[HSE06] C on Hf's site near the interface of monoclinic HfO2(001) on amorphous SiO2, interface 2 + 0.4 Å into m-HfO₂, 7 oxygen neighbours (remark: one site in one model; includes a wider rearrangement of the stack; its depth differs with its charge; this method missed its lab check): transition level above valence band of monoclinic HfO2 (0/-2) = 4.52 eV, transition level below conduction band of monoclinic HfO2 (0/-2) = 1.16 eV, transition level above valence band of amorphous SiO2 (0/-2) = 5.13 eV, transition level below conduction band of amorphous SiO2 (0/-2) = 2.34 eV